Ru3TaC (space group #221); DFT (PBEsol); formation energy: -0.1 eV/atom
CuSe (copper monoselenide) (space group #187); r2SCAN+rVV10; formation energy: -0.2 eV/atom [measured: CuSe (P63/mmc): formation enthalpy = -39.5 kJ/mol, or -0.205 eV/atom (298 K)]
KCuO2 (potassium cuprate(III)) (space group #63); r2SCAN meta-GGA; formation energy: -1.2 eV/atom
TaNa2Cs3O5 (space group #15); r2SCAN meta-GGA; formation energy: -2.1 eV/atom
Ru2Os3AlB4 (space group Pmmm); r2SCAN meta-GGA; formation energy: -0.2 eV/atom
ordered Na0.5Li2.5Sn (space group #122); r2SCAN meta-GGA; formation energy: -0.3 eV/atom
HgSb4Se7 (space group C2/m); r2SCAN+rVV10; formation energy: -0.3 eV/atom
VAl2LiN4 (space group #31); r2SCAN meta-GGA; formation energy: -1.3 eV/atom
Na2CaSiO4 (sodium calcium orthosilicate) (space group #198); r2SCAN meta-GGA; formation energy: -2.7 eV/atom
Ca4Y2NiPt (space group Amm2); r2SCAN meta-GGA; formation energy: -0.3 eV/atom
CaPrCo2O6 (space group R32); r2SCAN meta-GGA; formation energy: -2.2 eV/atom
PaPS (space group #29); r2SCAN meta-GGA; formation energy: -1.4 eV/atom
PbHgNa2 (space group #63); r2SCAN+rVV10; formation energy: -0.2 eV/atom
Be4Na4AsP3 (space group #187); r2SCAN meta-GGA; formation energy: -0.6 eV/atom
Al3Ni2Ca (space group #191); DFT (PBEsol); formation energy: -0.5 eV/atom
In2O2IBr (space group #25); r2SCAN+rVV10; formation energy: -1.4 eV/atom
Al3Mo2Zr3B (space group #63); r2SCAN meta-GGA; formation energy: -0.3 eV/atom
KAsSe2 (space group P-1); r2SCAN+rVV10; formation energy: -0.7 eV/atom
KAuMoO4 (space group C2/c); r2SCAN+rVV10; formation energy: -1.7 eV/atom
MgGeO3 (magnesium metagermanate) (space group #167); HSE06 hybrid DFT; formation energy: -2.1 eV/atom [measured: MgGeO3 (phase not stated): formation enthalpy = -1208.3 kJ/mol (298 K)]
Ga2OsGe (space group #136); r2SCAN meta-GGA; formation energy: 0.0 eV/atom
LiGeAsTe (space group #29); r2SCAN meta-GGA; formation energy: -0.4 eV/atom
Nb3O2Cl5 (space group Pnnm); r2SCAN+rVV10; formation energy: -2.0 eV/atom
Pd3Sb4S4 (space group #146); r2SCAN+rVV10; formation energy: -0.4 eV/atom